gaseous InMe(NH2)2⁺, doublet, cation of: diamido(methyl)indium by ωB97X-D3(BJ) (remark: a structure keeps a stray imaginary mode) -> Hirshfeld charge on In 0.82 e, Hirshfeld charge of the methyl ligand -0.01 e, min. Hirshfeld charge, single NH2 ligand -0.11 e, highest Hirshfeld charge on an NH2 ligand 0.30 e, Hirshfeld N_α − N_β for the In atom 0.02, net Hirshfeld spin population (α − β) on Me 0.00
gaseous InH(OMe)2, name: hydridodimethoxoindium by ωB97X-D3(BJ) -> Hirshfeld charge on In 0.72 e, partial charge (Hirshfeld) of the lone H on central In -0.10 e, q_Hirshfeld per OCH₃ ligand -0.31 e
gaseous InMe(OiPr), name: isopropoxo(methyl)indium by ωB97X-D3(BJ) -> Hirshfeld charge on In 0.43 e, Hirshfeld charge of the methyl ligand -0.13 e, total Hirshfeld charge of the OCH(CH₃)₂ fragment -0.30 e, Hirshfeld N_α − N_β for the In atom 0.63, net Hirshfeld spin population (α − β) on Me 0.23, Hirshfeld spin population summed over the atoms of the isopropoxido ligand 0.14
gaseous InF3(py)⁺, doublet, in loosely held pieces, cation of: trifluoro(pyridine)indium by ωB97X-D3(BJ) -> Hirshfeld charge on In 0.99 e, lowest Hirshfeld partial charge on any F atom -0.34 e, highest net charge on an individual fluorine atom from Hirshfeld population analysis -0.29 e, Hirshfeld N_α − N_β for the In atom 0.00, Hirshfeld spin population per F atom 0.00
gaseous InMe2(OH2)⁻, singlet, in loosely held pieces, anion of: aquadimethylindium by ωB97X-D3(BJ) -> Hirshfeld charge on In 0.00 e
gaseous InMe2(NEtMe), name: (ethylmethylamido)dimethylindium by ωB97X-D3(BJ) -> Hirshfeld charge on In 0.59 e, Hirshfeld charge q(CH3) of each methyl ligand -0.18 e, Hirshfeld partial charge on the ethylmethylamino group -0.24 e
gaseous InMe2(OH2), name: aquadimethylindium by ωB97X-D3(BJ) -> Hirshfeld charge on In 0.32 e, Hirshfeld charge q(CH3) of each methyl ligand -0.23 e, Hirshfeld charge on the aqua ligand 0.15 e, Hirshfeld N_α − N_β for the In atom 0.71, spin population (Hirshfeld) of each Me ligand 0.14, Hirshfeld spin population on the aqua ligand 0.01
gaseous InMe2(iPr), name: isopropyldimethylindium by ωB97X-D3(BJ) -> Hirshfeld charge on In 0.58 e, Hirshfeld charge q(CH3) of each methyl ligand -0.20 e, Hirshfeld partial charge of the i-Pr group -0.18 e